G₀W₀@r2SCAN predicts that InGa3O6 (Cm) (start: r²SCAN, carriers: both) has a G₀W₀ quasiparticle hole mass in the direction of largest mass of 41.74 m0, an assured hole DOS mass m_dh from single-shot GW of 5.35 m0, a hole Fermi-surface complexity factor from one-shot GW of 4.9 and an assured hole complexity factor (G0W0) of 4.9.